bare Ge(100) p(2×2) surface with tilted dimers, surface Ge atom (bonded to H and 3 Ge; 0.4 Å below the adsorbate-free surface's top heavy atom) beside reacted HI (split into I (on Ge) and H (on Ge)), coverage 0.78 per nm²
functional: HSE06 ΔSCF on r2SCAN+rVV10 geometries
remark: its lab check passed, but had no case like this; a 3p hole stands in for the 3d one; other products may be lower
E_B(Ge 3d5/2) (adsorbate-free surface E_vac = 0, calibrated to one experimental line): 34.04 eV
Ge 3d5/2 binding energy shift relative to the substrate peak: 0.22 eV